Simulation summary

## monoclinic Ba1 Ga1 Sn2 (P2_1/m, no. 11)
r2SCAN results
real dielectric function ε1(633 nm): 8.5
imaginary part of the dielectric function at 633 nm: 22

## tetragonal Hf2 Pd9 Y1 (P4/mmm, no. 123)
r2SCAN results
real dielectric function ε1(633 nm): 33
imaginary part of the dielectric function at 633 nm: 28

## tetragonal Ag3 Mg5 (I4/mmm, no. 139)
r2SCAN results
real dielectric function ε1(633 nm): -28
imaginary part of the dielectric function at 633 nm: 27

## orthorhombic As1 La4 P3 (Cmmm, no. 65)
r2SCAN+rVV10 results
real dielectric function ε1(633 nm): 8.2
imaginary part of the dielectric function at 633 nm: 8.3

## orthorhombic Ag5 Ca6 Si1 (Cmmm, no. 65)
r2SCAN results
real dielectric function ε1(633 nm): -9.6
imaginary part of the dielectric function at 633 nm: 8.1

## tetragonal Ba2 O4 Sc1 (I4/mmm, no. 139)
r2SCAN results
real dielectric function ε1(633 nm): 0.90
imaginary part of the dielectric function at 633 nm: 0.52

## orthorhombic Nd1 Pd2 Si1 (Pnma, no. 62)
r2SCAN results
real dielectric function ε1(633 nm): -0.43
imaginary part of the dielectric function at 633 nm: 21

## hexagonal Ga6 Sc1 Y1 (P-6m2, no. 187)
r2SCAN results
real dielectric function ε1(633 nm): -1.6
imaginary part of the dielectric function at 633 nm: 42